Calculated properties

formula	system	theory	remark	result
rock-salt zirconium nitride	point defect Fe_Zr	PBEsol	it may have changed its form; not checked against measurements	formation energy shift under +2% in-plane biaxial strain on (001) 66 meV
wurtzite gallium nitride	F_N-Ca_Ga associate, most stable configuration of each charge state	HSE06	it may have changed its form; a charge isn't stable at this strain; not checked against measurements	ΔE_form (+2% biaxial strain, (001) plane, q = -1, E_F at VBM) -693 meV